Crystal	Symmetry	System	Method	Remark	Result
NbGaBa2O6	Fm-3m	-	DD-r2SCANH	-	computed smallest direct gap 5.552 eV
AlGa2InSb4	P-42m	-	PET-MAD-S 1.6 (machine-learned potential)	without LO-TO splitting	highest zone-center phonon frequency 302 cm-1
yttrium orthoaluminate	Pnma	+3% equibiaxial strain in (100), other strain components zero	PBEsol	-	mean electron effective mass 1.44 m_e
Ti4TaCrGe4	P3m1	-	r²SCAN	-	volume 19 Å³/atom
HfWSe4	P2/m	+1.5% biaxial strain in the (001) plane	rVV10	-	density of states within about 0.2 eV of the Fermi level 0.606 states/eV per atom; energy relative to the unstrained cell 4.049 meV/atom; mean in-plane stress, positive in tension 1.795 GPa
Pt4TaSr2Si3	P-4m2	-	PET-OMat-S (machine-learned potential)	-	bulk modulus 118 GPa
Ni2ZrHfSi4	P4mm	P = 4 GPa	HSE06	-	computed band gap 0.0 eV
CoScF6	R-3	-	r²SCAN	-	formation energy -3.2 eV/atom
ZnCd2MgTe4	R3m	ordering with R3m symmetry, 10% of pairs unlike	PET-OMat-S (machine-learned potential)	-	formation energy -0.6 eV/atom
Au2SrBaS2Br2	P4mm	-	PET-MAD-S 1.6 (machine-learned potential)	-	elastic constant C11 17.74 GPa; elastic constant C12 37.58 GPa; elastic constant C13 11.49 GPa; elastic constant C33 50.77 GPa; elastic constant C44 -3.23 GPa
Cs3Cl2Br	P-6m2	+0.8% [0001] uniaxial strain	PET-OMat-S (machine-learned potential)	-	volume 46 Å³/atom
CaTiP2O8	C2/m	+3.6% biaxial strain in the (100) plane, other dimensions held	r²SCAN	-	mean distance to the nearest neighbour 1.636 Å; shortest distance from P to its first shell of neighbours 1.504 Å; longest distance from P to its first shell of neighbours 1.564 Å